DFT results

Compound; Space group; System; Functional; Remark; Result
CuAsO4; I41md; (110) surface, 9.0 Å film; DFT-LDA; -; calculated smallest direct gap 0.449 eV
InGa5As4Sb2; No. 25; Si replacing Ga (Si_Ga) (site 3 of 5), sublattice concentration 1/10; SOGGA11; -; calculated gap between filled and empty levels 0.000 eV
Mg4NiCu2 (0001) surface; No. 166; 7.0 Å slab; r2SCAN meta-GGA; -; "mean distance to the nearest neighbour 2.572 Å; distance between the film's outermost nuclei 5.217 Å; shortest distance between two atoms 2.544 Å"
HgZn3Se2Te2; R3m; Fe substituting for Zn (site 2 of 3), 1 in 12; GGA-PBEsol; doubtful: the moment doesn't fit the electron count, so bands are partly filled on this k-mesh; calculated gap between filled and empty levels 0.000 eV
Mg2Cd3S3Te2; No. 160; -; r2SCAN+D3(BJ); -; mean electron mass 0.19 m_e
Y4ScSiTe5; No. 12; -; HSE06 hybrid DFT; -; density of states within about 0.4 eV of the Fermi level 0.220 states/eV per atom
Sc4RuCu2Zn; No. 166; neutral Cu on the Ru site (Cu_Ru), 32-atom supercell; DFT-LDA; -; density of states within about 0.4 eV of the Fermi level 0.745 states/eV per atom
MoPt2-type WPt2; -; Ca replacing Pt (Ca_Pt), 25% Ca doping; HSE06 hybrid DFT; -; density of states within about 0.4 eV of the Fermi level 0.511 states/eV per atom
rubidium calcium trichloride (RbCaCl3); No. 127; (1 0 1) surface, 8.7 Å slab; r2SCAN meta-GGA; -; surface energy 0.36 J/m2
Ca2Au9Sn; No. 12; Pd replacing Au (Pd_Au) (6-fold site), sublattice concentration 1/27; GGA-PBEsol; -; substitution energy -0.29 eV
In2BSb3 (1 0 0) surface; No. 119; 8.5 Å slab; HSE06 hybrid DFT; -; ionization energy 4.27 eV
TlSe-type thallium monosulfide (1 0 1) surface; -; 10.2 Å slab; DFT-LDA; -; ionization energy 5.14 eV